Calculated properties

| Formula | Symmetry | Case | Theory | Result |
|---|---|---|---|---|
| CsCl-type MgY | - | started as Pmma | DFT-PBEsol | E − E(CsCl-type) 1.46 meV atom⁻¹; ν_VRH 0.279; longitudinal sound speed in the polycrystalline material 4.543 km/s; transverse sound velocity vt of the polycrystalline aggregate 2.514 km/s; elastic Debye temperature θD 279.5 K |
| FePt | No. 166 | - | MEAM (force field) | E − E(CsCl-type) -94.38 meV atom⁻¹ |
| CuZr | No. 8 | - | PET-OMat-S (machine-learned potential) | E − E(CsCl-type) -25.26 meV atom⁻¹ |